Calculations on interstitial O in monoclinic ZrO2 [P21/c] (charge +1, spin 1/2, about C1 symmetry, nucleus: Zr with 8 O at 2.07 to 2.59 Å, 2.59 Å from the atom with the most spin) with PBEsol on HSE06 geometries (remark: this charge is never the stable one; the isotropic part is numerically unsure by about 3 MHz; the isotropic part lacks core polarization) yield a ⁹¹Zr Fermi contact term A_iso of 2.46 MHz.

Calculations on self-trapped holes (a peroxide at charge +2) in amorphous In-Ga oxide (In:Ga = 2:1) (on atoms within a few Å of an O site at the top of the valence band, originally bonded to Ga at 1.94 Å, In at 2.14 Å, In at 2.14 Å) with HSE06 (remark: a learned potential made the glass; not checked against measurements, and a related check on crystals missed; one site in one model) yield a (2+/0) charge transition level below the CBM of 1.23 eV and a (2+/0) charge transition level above the VBM of 1.21 eV.

With a collision-limit estimate on CCSD(T)//PBE0-D3(BJ), we obtain for the gas-phase reaction Si(allyl)Me3 → SiMe3 + allyl (remark: not checked against measurements; the program warned about an electronic state) a log10(k∞,max/s⁻¹) at 200 °C of -16.8, a log10(k∞,max/s⁻¹) at 300 °C of -10.6 and a log10(k∞,max/s⁻¹) at 400 °C of -6.2.

With PBEsol, we obtain for N interstitial at the asymmetric Σ75 (3 4̄ 0)/(2 1̄1 10) grain boundary in fcc Cu (misorientation 52.2°) (stability rank 64 (of 90 sites, from the most stable down) by ML interatomic potential, 1.04 solute atoms per nm² of area) (remark: not checked against measurements) an energy change on moving the solute from its most stable site in bulk Cu to this site (negative if bound) of -0.26 eV.

Calculations on the aqueous cleavage of the B-O bond of B(OH)2-OPO(OH)2 (a cluster model of borophosphosilicate glass) by water (helped by H3PO4) (with 3 extra explicit water molecules and 1 M etchant, via an associative route) with ωB97M-V/SMD//B3LYP-D4 (remark: this method missed its lab check) yield a Gibbs free energy of the reactant complex relative to the separated reactants at 25 °C of 0.1 kJ mol⁻¹, a first transition-state free energy referenced to the reactants at infinite separation (boron–oxygen bond formation, 25 °C) of 20.3 kJ mol⁻¹, a ΔG(INT1, adduct) at 25 °C relative to separated reactants of -9.8 kJ mol⁻¹, a Gibbs energy ΔG of the 2nd intermediate (addition complex) relative to the infinitely separated reactants at 25 °C of 2.1 kJ mol⁻¹, a ΔG(TS3, B–O cleavage) vs. separated reactants at 25 °C of 21.8 kJ mol⁻¹ and a product-complex free energy at 25 °C, referenced to the free reactants of -21.1 kJ mol⁻¹.

With HSE06 on r²SCAN geometries, we obtain for an O atom (neighbours Ga at 1.86 Å (which has 3 O), Ga at 1.88 Å (4 O), Ga at 1.90 Å (5 O); 2.98 Å from the defect) at an O vacancy (charge +1; the missing O was bonded to 4 Ga; nearest metals Ga at 1.8 Å, Ga at 2.2 Å, Ga at 2.2 Å, Ga at 2.3 Å and Ga at 3.4 Å) in amorphous Ga2O3 (remark: a learned potential made the glass; this form is never the stable one in HSE06) a s-projected atomic spin population (PAW sphere) of 0.005 electrons and a np↑ − np↓ within the atomic PAW sphere of 0.053 electrons.

Calculations on a homoepitaxial Mo adatom layer on Mo(321) (periodic surface cell of 1.11 square nanometres) with optB88-vdW//rev-vdW-DF2 (remark: not checked against measurements; lies above a mixture of thinner and denser layers in rev-vdW-DF2) yield an average formation energy per adsorbate at a coverage of 3.6 nm⁻², relative to bulk Mo of 0.10 eV, an average formation energy per adsorbate at a coverage of 7.2 nm⁻², relative to bulk Mo of 0.04 eV, an average formation energy per adsorbate at a coverage of 9.0 nm⁻², relative to bulk Mo of 0.04 eV and an average formation energy per adsorbate at a coverage of 12.6 nm⁻², relative to bulk Mo of 0.02 eV.

Calculations on the reaction Ru(hfac)2* → Ru(CF3C(O)CC(CF3)O)(hfac)* + H* on Ru(0001) (hfac: hexafluoroacetylacetonate) with RPBE//rev-vdW-DF2 (remark: this method puts whole depositions too far uphill) yield an energy of reaction with all species adsorbed separately of -0.18 eV.

With ωB97X-D3(BJ), we obtain for the reactant complex of the gas-phase reaction Hf(CH3O)3Cp + SiH(OSiH3)3 → Hf(Si(OSiH3)3)(CH3O)2Cp + CH3OH (singlet; second reactant: a molecular model of a hydride; surface modeled: silica) a length of the Hf–O bond that is cleaved in the reaction of 1.97 angstrom, a Mayer bond order for the hafnium–oxygen bond that undergoes cleavage in the reaction of 0.88, a length of the H–Si bond that is cleaved in the reaction of 1.47 angstrom, a Mayer bond order for the hydrogen–silicon bond that undergoes cleavage in the reaction of 0.97, a Hf-Si bond distance (bond that forms during the reaction) of 3.41 angstrom and a bond order (Mayer) of the Hf–Si bond formed on going from reactants to products of 0.00.

With RPBE on r²SCAN+rVV10 geometries, we obtain for one Al atom on free-standing 1H-MoS₂ single layer with one column of S (upper and lower) substituted by O (remark: the same calculation in r2SCAN+rVV10 missed its lab check) a −ΔE_ads at the most stable site, relative to the free atom of 1.55 eV, a saddle-point energy for permeation relative to the free atom of 2.21 eV, an energy relative to an adatom on the pristine sheet at its deepest site of -0.56 eV and an energy of the penetration transition state referenced to the adatom on the pristine sheet of 3.20 eV.

Calculations on a bilayer of GaSe-type In2SSe (S-In-In-Se from the bottom) on InSe in AbbA BccB stacking (anion positions in capital letters, lowest plane first, strained to remove the lattice mismatch) with HSE06-D3(BJ) on r²SCAN+rVV10 geometries (remark: not checked against measurements) yield a potential step ΔV (upper minus lower vacuum) of 161.0 mV.

Calculations on antimony replacing arsenic (Sb_As) in ordered In₀.₇₅Al₀.₂₅As [P4̄3m, #215] (chemically ordered alloy) with DD-RSH-CAM yield an only stable charge state of 0.00 e.

With PBE0-D3(BJ), we obtain for the gas-phase reaction TaCl4(NEt2) → TaCl4 + NEt2 a length of the Ta-N bond to the dissociating ligand before dissociation of 1.896 angstrom, a total Mayer-Wiberg bond order to the leaving ligand of 1.26, a relaxed force constant of the bond that breaks of 452 N/m, a QTAIM charge of the leaving ligand in the reactant of -0.28 e and a ΔE_elec for dissociation into unrelaxed fragments of 445 kJ mol⁻¹.

With DD-RSH-CAM, we obtain for W on Hf's site in HfZrO4 [P-1] (an ordered alloy) (remark: a charge may not be stable; the carriers may be the host's own) a minimum stable charge state of -2 e.

With r2SCAN, we obtain for interstitial H at the metastable form of the coincidence interface of Si-terminated NiSi2(111) with N-terminated TiN(111) (most stable interstitial site, one solute atom per 0.88 nm², matched at 7:12 surface cells, rotated by 10.9°, TiN strained by -2.8% and -2.8%) (remark: not checked against measurements; an idealized interface, with no sites tried inside the TiN; the clean interface may be only metastable) a segregation energy from the NiSi₂ lattice interior, interstitial reference site (negative = stable segregation) of -1.72 eV.

With HSE06, we obtain for a hafnium interstitial (Hfᵢ) in monoclinic HfO₂ [P2₁/c, #14] (charge +3, spin 1/2, about C1 symmetry, nucleus: O with 4 Hf at 2.02 to 2.23 Å, 2.02 Å from the atom with the most spin) an oxygen-17 hyperfine interaction tensor eigenvalue closest to zero of 2.56 MHz, an intermediate-magnitude principal value of the ¹⁷O hyperfine tensor of 2.83 MHz, a principal component of A(¹⁷O) with the largest absolute value of -9.01 MHz and an A_iso^core(¹⁷O) of 2.23 MHz.